Simulation summary

When W3MoS8 (space group Pm) is calculated with DFT (r2SCAN) (remark: doubtful: it includes the strain energy of another functional's geometry), the E<sub>f</sub> is -0.73 eV atom⁻¹.
We ran HSE06@PBE on Cs<sub>2</sub>Tl<sub>2</sub>I<sub>3</sub>Cl<sub>3</sub> (space group R3m, no. 160) (-0.5% (0001) biaxial strain) and found that its computed lowest direct band-gap energy E<sub>dir</sub> is 1.623 eV.
We ran DFT (PBEsol) on YBi<sub>2</sub>O<sub>4</sub>Cl (space group P4/mmm, no. 123) (+0.75% (110) biaxial strain) and found that its min. optical phonon freq. at Γ (imag. as negative) is 55.32 cm⁻¹, its orientationally averaged electronic relative permittivity ε<sub>r</sub>,∞ is 5.710 and its long-wavelength index of refraction (isotropic average) is 2.390.
When L11 PtPd is calculated with PET-MAD-S 1.6 (machine-learned potential), the volume is 15.1 Å3/atom.